a shorted capacitor of wurtzite Al0.67Sc0.33N (0001) between Ti-ended TiN(111) electrodes, 8 cation planes thick, ordered alloy with zigzag chains of the rarer cation, rock-salt TiN strained to fit the film, abrupt single-domain model, with 1 N removed and 1 O added for each outermost cation at its top interface, polarized toward the top interface / RPBE on r2SCAN+rVV10 geometries (remark: not checked against measurements; the electrode is strained by up to 5.6%; includes any change in the interface's reconstruction) / uncorrected N-exchange energy of the interface with respect to the stoichiometric interface, N2 and O2 at 0 K -2.45 eV per N replaced
a shorted capacitor of wurtzite Al0.67Sc0.33N (0001) between Pt(111) electrodes, 8 cation planes thick, ordered alloy with zigzag chains of the rarer cation, fcc Pt strained to fit the film, abrupt single-domain model, with 1 N removed and 1 O added for each outermost cation at its top interface, polarized away from the top interface / LDA on r2SCAN+rVV10 geometries (remark: not checked against measurements; includes any change in the interface's reconstruction) / uncorrected N-exchange energy of the interface with respect to the stoichiometric interface, N2 and O2 at 0 K -3.03 eV per N replaced